1. tetragonal MnNiSi₄ (P4/mmm): r2SCAN+SOC density of electronic states g(E) within roughly 0.2 eV on either side of the Fermi level 0.432 states/eV per atom
2. tetragonal Ti₃WRu₃Co (P4mm): HSE06 density of electronic states g(E) within roughly 0.2 eV on either side of the Fermi level 0.241 states/eV per atom, spin polarization P close to the Fermi level 16.87 %, maximum atom-resolved spin moment 1.905 Bohr magnetons